GaNbO4 (F-43m) was studied in HSE06, where its bulk modulus equals 96 GPa.
Within r2SCAN, ordered In0.25Ga0.75P0.75Sb0.25 (P3m1, #156) is found to have a lattice constant a of 4.046 Å, a lattice constant c of 13.37 Å, a density of 4.720 g/cm³, a mean distance to the nearest neighbour of 2.428 Å, a shortest distance from In to its first shell of neighbours of 2.516 Å and a longest distance from In to its first shell of neighbours of 2.561 Å.
ordered AlP0.5Sb0.5 (P3m1, #156) was studied in revPBE0, where its calculated band gap equals 1.66 eV.
ordered Sn3.5Ge3Si0.5Pb (Pm, #6) was studied in optB88-vdW (remark: doubtful: it includes the strain energy of another functional's geometry), where its formation energy equals 0.12 eV per atom.
Within B3LYP, Sr2Sc2O5 (P4/mmm, #123) (on the lattice of Ba2Sc2O5) is found to have a calculated band gap of 3.75 eV.
GaBP2 (P-4m2, #115) (+1% uniaxial strain along [001]) was studied in optPBE-vdW, where its energy relative to the unstrained cell equals 0.894 meV/atom and its uniaxial stress, positive in tension equals 1.820 GPa.
KAlO2 (Pna21, #33) was studied in r2SCAN, where its formation energy equals -2.80 eV per atom. In the lab, KAlO2 (Pbca) shows a formation enthalpy of -1141 kJ/mol (298 K).
Sc2TiZnN (P4/mmm, #123) was studied in PBEsol+SOC, where its calculated band gap equals 0.00 eV.
Within r²SCAN+SOC, Mg2LaS3 (P-3m1, #164) is found to have a density of states within about 0.2 eV of the Fermi level of 0.292 states/eV per atom.
Within SevenNet-0 (machine-learned potential), CsRb3TeSe (I212121) is found to have a shear modulus (Hill average) of 4.66 GPa, a Young's modulus (Hill average) of 12.35 GPa, a highest zone-centre vibration of the computed cell of 78.43 cm⁻¹, an energy of mixing from CsRb3Te2 and CsRb3Se2 in the P-4m2 structure of 7.203 meV/atom, a Poisson's ratio (Hill average) of 0.325 and a longitudinal speed of sound in a polycrystal of 2.348 km/s.
NaBe4As3 (R-3m, #166) was studied in mBEEF, where its formation energy equals -0.29 eV per atom.
Within MACE-MPA-0 (machine-learned potential), CsY2TlS4 (P-6m2, #187) (on the lattice of CsY2TlSe4) (remark: without LO-TO splitting) is found to have a highest zone-center phonon of 269 cm⁻¹.
Within LDA, Mo4SnGeC2 (P-6m2) is found to have a volume of 13.6 Å³ per atom.
Within PBEsol, Rb2BeO2 (I4/mmm) is found to have a bulk modulus of 31 GPa.
Sr2SiF8 (C2/m, #12) (+1% uniaxial strain along [001]) was studied in r²SCAN+D4, where its energy relative to the unstrained cell equals 0.507 meV/atom and its uniaxial stress, positive in tension equals 1.157 GPa.
Within vdW-DF3-opt1, hexagonal close-packed Al (+0.8% uniaxial strain along [0001]) (remark: without LO-TO splitting) is found to have a highest zone-center phonon of 296 cm⁻¹.
Within MACE-MPA-0 (machine-learned potential), Rb3MoO3F3 (R3, #146) (remark: without LO-TO splitting) is found to have a highest zone-center phonon of 847 cm⁻¹.
β-cristobalite SiO2 (I-42d, #122) was studied in DD-PBE0, where its calculated band gap equals 10.44 eV. Measurements on SiO2 (amorphous, fused silica) find a band gap of 8.7 eV.
Within AM05, NiTaO4 (I-4m2, #119) is found to have a density of states within about 0.4 eV of the Fermi level of 0.278 states/eV per atom.
Na3HF2 (Immm, #71) was studied in PBEsol, where its calculated band gap equals 4.33 eV.
Within r2SCAN, Fr2ScInI6 (Fm-3m, #225) is found to have a hole mass (harmonic mean over directions) of 0.526 m_e.
Within PBEsol, ZnCN2 (R-3m) (remark: doubtful) is found to have a hole mass (harmonic mean over directions) of 0.867 m_e.
Within r²SCAN+SOC, CaCu2Ga3 (P6/mmm) is found to have a density of states within about 0.2 eV of the Fermi level of 0.244 states/eV per atom.
RaMgPH (P3m1) was studied in HSE06, where its calculated smallest direct gap equals 3.044 eV.